With PBEsol+D3, we obtain for Ba₃NF₃ in #11 a hole effective mass m_h* harmonically averaged over directions of 2.730 m_e.
Calculations on K₂HfI₆ in #148 with rVV10 yield a hole effective mass m_h* harmonically averaged over directions of 0.520 m_e, a VRH shear modulus G of 2.53 GPa, a VRH Young's modulus of 7.20 GPa, a C11 of 22.01 GPa and a C12 of 13.15 GPa.
With PBEsol, we obtain for Ca2SiTe4 in I-42m a hole effective mass m_h* harmonically averaged over directions of 1.038 m_e.
With r2SCAN+rVV10, we obtain for ordered Ga₀.₄Al₀.₆N in #44 a hole effective mass m_h* harmonically averaged over directions of 0.797 m_e.